Simulation summary

When Mg2Cu3 [Cmce] is calculated with DFT-r2SCAN, the width of hyperbolic range is 0.00 eV and the mean interband ε2 from 800 to 2500 nm is 43.
When La3Ta2N6 [I4/mmm] is calculated with DFT-r2SCAN, the field gradient Vzz (Ta) is 37.8 ×10²¹ V/m², the field gradient's asymmetry (Ta) is 0.00, the quadrupole coupling size (Ta) is 2897 MHz and the highest NQR line (Ta) is 621 MHz.
When LiCuCO3 [Ibca] is calculated with DFT-r2SCAN, the nearest neighbours (C–O) is 1.28 Å, the nearest neighbours (Cu–O) is 1.84 Å and the nearest neighbours (Li–O) is 2.00 Å.
When Ca4Rh [Cmce] is calculated with r2SCAN+rVV10, the interband ε2 (0.5 eV) is 81, the interband ε2 (0.75 eV) is 43, the interband ε2 (1 eV) is 24, the interband ε2 (1.25 eV) is 15, the interband ε2 (1.5 eV) is 9.2 and the interband ε2 (2 eV) is 5.9.
When Na3Mn(CO3)(PO4) [P2_1/m] is calculated with r2SCAN+U, the Curie Weiss temperature is -11 K.
When Ca2LaAl6 [P6/mmm] is calculated with DFT-r2SCAN, the field gradient Vzz (Ca) is -0.13 ×10²¹ V/m², the field gradient's asymmetry (Ca) is 0.00, the quadrupole coupling size (Ca) is 0.126 MHz, the highest NQR line (Ca) is 0.027 MHz, the field gradient Vzz (La) is -0.82 ×10²¹ V/m² and the field gradient's asymmetry (La) is 0.00.
We ran r2SCAN + spin-orbit coupling on Li4ScF7 [F-43m] and found that its valence spin splitting is 0.00 meV and its conduction spin splitting is 0.00 meV.
We ran DFT-r2SCAN on Ag2Zn5Al [Pbam] and found that its nearest neighbours (Ag–Zn) is 2.71 Å, its nearest neighbours (Zn–Al) is 2.72 Å and its nearest neighbours (Zn–Zn) is 2.72 Å.